First-principles data

When InGa3P2As2 (Fmm2) is calculated with DFT (PBEsol), the mixing energy relative to In2PAs and Ga2PAs in the P-4m2 structure is 8.709 meV atom⁻¹.